First-principles data

Within r²SCAN, PtZn8 (space group I4/mmm) is found to have a reflectance (450 nm) of 73 %, a reflectance (550 nm) of 77 %, a reflectance (633 nm) of 79 % and a reflectance (650 nm) of 79 %. Within r²SCAN, monoclinic ErHP4O12 (space group P2_1/c, #14) is found to have an elastic constant (C46) of -1.7 GPa. Within r2SCAN+rVV10 shifted to the HSE06 gap, Rb2TbSbTe4 (space group P2/m) is found to have a refractive index at 589 nm (nearly perpendicular to the ab plane) of 3.15, a refractive index at 589 nm (at 3° from a) of 4.27 and a refractive index at 589 nm (along b) of 4.35. Within r2SCAN+U+rVV10 shifted to the HSE06 gap, K6NiCl8 (space group Fm-3m) is found to have an onset of direct absorption at 10 per μm of 5.28 eV, a direct absorption at 589 nm of 0.00 per μm and an efficiency of an ideal solar cell 0.5 μm thick by direct absorption of 0.0 %. Within r2SCAN shifted to the HSE06 gap, hexagonal Tm3CuSiS7 (space group P6_3, #173) is found to have a refractive index at long wavelengths of 2.57, an electronic permittivity of 6.59, a refractive index at 589 nm of 2.71, a birefringence at long wavelengths of 0.059, a birefringence at 589 nm of 0.077 and a Abbe number of 15. orthorhombic La3Gd5O12 (space group I2_12_12_1, #24) was studied in r²SCAN, where its electrons per atom (filled shells, Gd 4f) equals 7.1, its band centre from the valence band top (filled shells, Gd 4f) equals -2.03 eV, its electrons per atom (filled shells, O 2p) equals 4.8 and its band centre from the valence band top (filled shells, O 2p) equals -1.41 eV. Within r2SCAN+rVV10, monoclinic CsAgCu2S2 (space group C2/m, #12) is found to have an electrons per atom (filled shells, Cs 5p) of 6.0, a band centre from the valence band top (filled shells, Cs 5p) of -8.34 eV, an electrons per atom (filled shells, Ag 4d) of 9.8, a band centre from the valence band top (filled shells, Ag 4d) of -4.19 eV, an electrons per atom (filled shells, Cu 3d) of 9.7 and a band centre from the valence band top (filled shells, Cu 3d) of -2.13 eV. Within r²SCAN, tetragonal WNiPt2 (space group I4/mmm, #139) is found to have a shear modulus of 124 GPa, a Young's modulus of 328 GPa, a Poisson ratio of 0.32, a density of 18.7 g/cm³, a hydrostatic bulk modulus of 301 GPa and a universal anisotropy index of 0.84. Within r2SCAN+rVV10, trigonal Ba3Pd4Bi2Sb2 (space group P-3m1, #164) is found to have an interband ε2 (0.5 eV) of 17, an interband ε2 (0.75 eV) of 27, an interband ε2 (1 eV) of 17, an interband ε2 (1.25 eV) of 10, an interband ε2 (1.5 eV) of 11 and an interband ε2 (2 eV) of 12. Ca2PdPt4Si3 (space group P-4m2) was studied in r²SCAN, where its nearest neighbours (Pt–Si) equals 2.30 Å, its nearest neighbours (Pd–Pt) equals 2.61 Å and its nearest neighbours (Ca–Pt) equals 3.04 Å. Within r2SCAN+U, trigonal BaV2F6 (space group P-31m, #162) is found to have an electrons per atom (filled shells, Ba 5p) of 5.9, a band centre from the valence band top (filled shells, Ba 5p) of -13.14 eV, an electrons per atom (filled shells, V 3d) of 3.4, a band centre from the valence band top (filled shells, V 3d) of -0.74 eV, an electrons per atom (filled shells, F 2p) of 5.7 and a band centre from the valence band top (filled shells, F 2p) of -6.16 eV. Within r2SCAN shifted to the HSE06 gap, monoclinic InHfF5 (space group P2_1/c, #14) is found to have an onset of direct absorption at 1 per μm of 4.16 eV, a computed onset above band gap of 0.06 eV, an onset of direct absorption at 10 per μm of 4.18 eV, a direct absorption at 589 nm of 0.00 per μm and an efficiency of an ideal solar cell 0.5 μm thick by direct absorption of 0.0 %.